Simulation summary

- PtSmP (space group P6̄m2): DFT-r2SCAN Drude plasma frequency 3.9 eV, ⟨v_F²⟩^(1/2) 0.51 ×10⁶ m/s, density of states at the Fermi level for both spins 0.44 per eV per atom, electron-phonon interaction constant λel-ph 0.43, electron–phonon transport coupling constant λtr 0.48, median phonon energy weighted by α_tr²F(ω)/ω 13 meV
- SnHgCuAgS₄ (space group I4̄), conduction electrons: r2SCAN + SOC (remark: The undoped crystal's own electrons and holes change the coefficient by 10 μV/K or more up to 10¹⁸ per cm³ at 300 K, up to 10¹⁹ at 600 K and up to 10¹⁹ at 900 K, and the second set's often at heavier doping and lower temperature too. Those values hang on the gap, and on giving electrons and holes the same relaxation time. r2SCAN usually makes a gap too narrow. HSE06 gives these bands a gap of 0.72 eV) S (300 K, doping 1e+18 cm⁻³) -85 uV/K, S (300 K, doping 1e+19 cm⁻³) -59 uV/K